DFT results

At the PBEsol level, the (001) rutile-type RuO2 surface (4.6 Å film) shows a density of states within about 0.2 eV of the Fermi energy of 0.673 states/eV per atom.
At the LDA level, a freestanding sheet of TaHfSe4 (C2/m) (1 layer) shows a density of states within about 0.2 eV of the Fermi energy of 0.335 states/eV per atom.
At the LDA level, the (001) ZrGe surface (Fm-3m) (21.6 Å film) shows a density of states within about 0.2 eV of the Fermi energy of 0.208 states/eV per atom.
At the rev-vdW-DF2 level, Ge2PbC3 (P3m1) shows a density of states within about 0.2 eV of the Fermi energy of 0.181 states/eV per atom.
At the LDA level, NiCrO4 (C2/m) shows a density of states within about 0.2 eV of the Fermi energy of 0.551 states/eV per atom, a spin polarization P close to the Fermi level of 63.01 % and a largest local spin magnetic moment μ_spin of 1.495 μ_B.
At the WC level, the (100) WTaN2 surface (Pmn21) (4.6 Å film) shows a density of states within about 0.2 eV of the Fermi energy of 0.325 states/eV per atom.
At the PBEsol level, Heusler Ni2MnGe (Fm-3m) shows a density of states within about 0.2 eV of the Fermi energy of 0.673 states/eV per atom, an average electron speed at the Fermi level of 4.029 10⁵ m/s, a spin polarization P close to the Fermi level of -23.77 % and a largest local spin magnetic moment μ_spin of 3.421 μ_B.
According to BLYP, the (001) cubic TiC surface (4.3 Å film) has a density of states within about 0.2 eV of the Fermi energy of 0.192 states/eV per atom.
According to PBE, PdTeSe (C2/m) has a density of states within about 0.2 eV of the Fermi energy of 0.460 states/eV per atom.
According to PBEsol, the (110) B2 RuTi surface (8.7 Å film) has a density of states within about 0.2 eV of the Fermi energy of 0.723 states/eV per atom.
According to PBEsol, the (10-10) MoTiN2 surface (P-3m1) (4.9 Å film) has a density of states within about 0.2 eV of the Fermi energy of 0.517 states/eV per atom.
According to PBEsol, Ti2CN (R-3m) has a density of states within about 0.2 eV of the Fermi energy of 0.312 states/eV per atom and an average electron speed at the Fermi level of 6.317 10⁵ m/s.